DFT results

compound	symmetry	system	theory	remark	result
Ga2Al2B3As7	I-4m2	S substituting for As (site 1 of 4), 7.14% S	DFT-LDA	doubtful	net magnetic moment of the simulation cell (spin only) 0.412 μB; max. atomic spin moment ms 0.164 μB
Ca2CdO3	P-3m1, trigonal	substitutional nitrogen impurity at the oxygen site (next to 3 Ca and 3 Cd), on 1 of 12 sublattice sites	AM05	-	net magnetic moment of the simulation cell (spin only) 1 μB; max. atomic spin moment ms 0.535 μB
Mn2CoAl	F-43m, cubic	substitutional magnesium impurity at the aluminum site, on 1 of 8 sublattice sites	GGA-PBEsol	doubtful	net magnetic moment of the simulation cell (spin only) 15.09 μB; max. atomic spin moment ms 2.478 μB
β-indium monoselenide	P63/mmc, hexagonal	substitutional niobium impurity at the selenium site, on 1 of 16 sublattice sites	B1WC	-	net magnetic moment of the simulation cell (spin only) 1 μB; max. atomic spin moment ms 0.659 μB
3R-ScCuO2	-	substitutional lead impurity at the scandium site, on 1 of 13 sublattice sites	DFT-LDA	doubtful: the moment doesn't fit the electron count, so bands are partly filled on this k-mesh	net magnetic moment of the simulation cell (spin only) 0.849 μB; max. atomic spin moment ms 0.134 μB
In5P2Sb3	Cm	Pb substituting for In (site 3 of 5), 1 in 15	r²SCAN	doubtful	net magnetic moment of the simulation cell (spin only) 0.285 μB; max. atomic spin moment ms 0.048 μB
scheelite yttrium niobate	-	substitutional tellurium impurity at the niobium site, doped with 25% tellurium	DFT-LDA	-	net magnetic moment of the simulation cell (spin only) 0.995 μB
Mg2HfTi3O10	Cm, monoclinic	neutral vacant titanium site (site 3 of 3), 48 atoms/cell	r²SCAN	-	net magnetic moment of the simulation cell (spin only) 0.000 μB; max. atomic spin moment ms 0.738 μB
Al8As7Sb	Cm, monoclinic	substitutional lead impurity at the aluminum site (site 5 of 8), on 1 of 16 sublattice sites	DFT-LDA	doubtful	net magnetic moment of the simulation cell (spin only) 0.287 μB; max. atomic spin moment ms 0.056 μB
NaLiTe	P-62m, hexagonal	substitutional bismuth impurity at the tellurium site (next to 6 Li and 3 Na), doped with 11.1% bismuth	r²SCAN+SOC	doubtful: the moment doesn't fit the electron count, so bands are partly filled on this k-mesh	net magnetic moment of the simulation cell (spin only) 0.899 μB; max. atomic spin moment ms 0.247 μB; largest orbital moment magnitude on any atom 0.218 μB
Ca3Al3Si2SbO14	P321, trigonal	substitutional nitrogen impurity at the oxygen site (next to 1 Al and 1 Si), on 1 of 42 sublattice sites	GGA-PBEsol	doubtful: the cell isn't fully relaxed	net magnetic moment of the simulation cell (spin only) 1 μB; max. atomic spin moment ms 0.542 μB
CuWO3F2	P21/m, monoclinic	substitutional silver impurity at the copper site, on 1 of 4 sublattice sites	GGA-PBEsol	-	net magnetic moment of the simulation cell (spin only) 4 μB; max. atomic spin moment ms 0.697 μB
cubic barium tin oxide	-	substitutional silver impurity at the tin site, on 1 of 7 sublattice sites	HLE16	-	net magnetic moment of the simulation cell (spin only) 1 μB; max. atomic spin moment ms 0.245 μB
Cr8N	P42/mnm, tetragonal	neutral antisite nitrogen on the chromium sublattice (8-fold site), 36 atoms/cell	DFT-LDA	-	net magnetic moment of the simulation cell (spin only) 0.000 μB; max. atomic spin moment ms 0.000 μB
magnesium orthovanadate	Cmce, orthorhombic	substitutional hafnium impurity at the vanadium site, on 1 of 4 sublattice sites	N12	-	net magnetic moment of the simulation cell (spin only) 1 μB; max. atomic spin moment ms 0.269 μB
TiMnTe4	P-3m1, trigonal	substitutional tin impurity at the titanium site, on 1 of 4 sublattice sites	DFT-LDA	doubtful	net magnetic moment of the simulation cell (spin only) 11.45 μB
breyite (calcium metasilicate)	P-1, triclinic	substitutional indium impurity at the calcium site (site 3 of 3), on 1 of 6 sublattice sites	DFT-LDA	-	net magnetic moment of the simulation cell (spin only) 0.944 μB; max. atomic spin moment ms 0.383 μB
nickel tantalate	P42/mnm, tetragonal	substitutional silicon impurity at the nickel site, on 1 of 4 sublattice sites	r²SCAN	-	net magnetic moment of the simulation cell (spin only) 4 μB; max. atomic spin moment ms 1.563 μB
monoclinic zinc tungstate	-	substitutional gold impurity at the zinc site, on 1 of 4 sublattice sites	GAM	-	net magnetic moment of the simulation cell (spin only) 0.958 μB; max. atomic spin moment ms 0.472 μB
Al6PAs5	C2, monoclinic	neutral vacant aluminum site (site 1 of 3), 48 atoms/cell	DFT-LDA	doubtful: the moment doesn't fit the electron count, so bands are partly filled on this k-mesh	net magnetic moment of the simulation cell (spin only) 2.482 μB; max. atomic spin moment ms 0.490 μB
ZnAl2Se3Te	P1	neutral Al vacancy (site 2 of 2), 35-atom cell	mTASK	-	net magnetic moment of the simulation cell (spin only) 0.995 μB; max. atomic spin moment ms 0.339 μB
LiCa2TcH6	Fm-3m, cubic	substitutional iron impurity at the technetium site, on 1 of 4 sublattice sites	DFT-LDA	-	net magnetic moment of the simulation cell (spin only) 1 μB; max. atomic spin moment ms 0.685 μB
hexagonal BaTiO3	P63/mmc	Ru substituting for Ti (site 1 of 2), 1 in 6	r²SCAN	-	net magnetic moment of the simulation cell (spin only) 2 μB; max. atomic spin moment ms 1.438 μB
SrN6	Fddd, orthorhombic	substitutional sulfur impurity at the nitrogen site (3-fold site), on 1 of 36 sublattice sites	SCAN+rVV10	-	net magnetic moment of the simulation cell (spin only) 1 μB; max. atomic spin moment ms 0.300 μB
ScGa2Al3N6	P3m1, trigonal	substitutional oxygen impurity at the nitrogen site (site 4 of 6), on 1 of 18 sublattice sites	B3LYP	doubtful	net magnetic moment of the simulation cell (spin only) 0.500 μB; max. atomic spin moment ms 0.078 μB
zirconium orthosilicate	I41/amd, tetragonal	substitutional tantalum impurity at the zirconium site, on 1 of 8 sublattice sites	r²SCAN+rVV10	-	net magnetic moment of the simulation cell (spin only) 1 μB; max. atomic spin moment ms 0.749 μB
MgZnO2	P-4m2, tetragonal	neutral vacant magnesium site, 32 atoms/cell	r²SCAN+rVV10	-	net magnetic moment of the simulation cell (spin only) 0.000 μB; max. atomic spin moment ms 0.457 μB
InAlN2	Cm, monoclinic	neutral vacant indium site (site 2 of 3), 32 atoms/cell	GGA-PBEsol	doubtful	net magnetic moment of the simulation cell (spin only) 1 μB; max. atomic spin moment ms 0.564 μB
tantalum(V) oxide	Cmmm, orthorhombic	substitutional palladium impurity at the tantalum site, doped with 8.33% palladium	r²SCAN	-	net magnetic moment of the simulation cell (spin only) 1 μB; max. atomic spin moment ms 0.313 μB
ZrTi2O6	C2, monoclinic	neutral vacant zirconium site, 36 atoms/cell	r²SCAN	-	net magnetic moment of the simulation cell (spin only) 2 μB; max. atomic spin moment ms 0.460 μB
magnesium orthosilicate	P-3m1, trigonal	substitutional bismuth impurity at the silicon site, on 1 of 6 sublattice sites	WC	-	net magnetic moment of the simulation cell (spin only) 1 μB; max. atomic spin moment ms 0.264 μB
Cd4HgS4Se	P1, triclinic	substitutional antimony impurity at the sulfur site (site 4 of 4), on 1 of 16 sublattice sites	GGA-PBEsol	doubtful: the moment doesn't fit the electron count, so bands are partly filled on this k-mesh	net magnetic moment of the simulation cell (spin only) 0.615 μB; max. atomic spin moment ms 0.114 μB